At the PET-MAD-S 1.6 (machine-learned potential) level, orthorhombic AlGaNP [Pmm2] shows a formation energy per atom of -0.62 eV per atom.
At the LDA level, trigonal AlBNAs [P3m1] (remark: doubtful: it includes the strain energy of another functional's geometry) shows a formation energy per atom of -0.09 eV per atom.